formula; method; remark; transition-state energy relative to the adsorbed reactant [eV]
elementary step CH2C(CH)O* + * → CH2C(C)O* + H* on Ru(0001); optB88-vdW//rev-vdW-DF2; the same calculation in rev-vdW-DF2 missed its lab check; 0.41
Mo(c-CCHCHCHCHCH)(CO)3* → Mo(CO)3* + c-CCHCHCHCHCH* on Mo(110); optB88-vdW//rev-vdW-DF2; the same calculation in rev-vdW-DF2 missed its lab check; 0.51